Computed values

Ca₅Al₂Bi₆ (space group No. 55) / r2SCAN+rVV10 / total magnetic moment per atom 0.00 Bohr magnetons per atom
InGeSe (space group No. 166) / vdW-DF-cx / formation energy from the elements -0.30 eV atom⁻¹
LaZn₂PN₄ (space group No. 121) / r2SCAN+rVV10 / formation energy from the elements -0.93 eV atom⁻¹
LiNbO3-type LiUO₃, (01-12) surface plane / DFT (r2SCAN) (remark: may be polar) / surface energy γ 1.03 J m-2
pyrite-type PdN2 (space group Pa-3) / DFT (r2SCAN) / formation energy from the elements 0.42 eV atom⁻¹
CaTi₂SnO₆ (space group No. 26) / DFT (r2SCAN) / density 4.87 g/cm^3 / E_hull (compound itself excluded from the hull) 72 meV/atom / energy of cohesion 6.11 eV atom⁻¹
HfTi3C4 (space group Pm-3m) / DFT (r2SCAN) / B0 253 GPa
In₂Te₃ (space group No. 44) / r2SCAN+rVV10 / total magnetic moment per atom 0.00 Bohr magnetons per atom
Fe₈Al₃ (space group No. 166) / r2SCAN+DMFT at 600 K with a fixed double counting, paramagnetic / band gap of the paramagnetic state from DMFT 0.0 eV / max. local √⟨m_z²⟩ (DMFT) 2.54 μB / long-time μ_loc (DMFT) 2.19 μB
MnZnGe (space group P4/nmm) / DFT (r2SCAN) / formation energy from the elements -0.07 eV atom⁻¹
C15 ScAl2 (space group Fd-3m) / DFT (r2SCAN) / density 3.05 g/cm^3 / E_hull (compound itself excluded from the hull) -51 meV/atom / energy of cohesion 4.27 eV atom⁻¹ / DOS at EF 0.57 per eV per atom; vs measured: density = 3.017 g/cm³ (X-ray density)
Fe3Co3Ga2 (space group Pmmm) / OFR2 / volume 11.4 Å³ per atom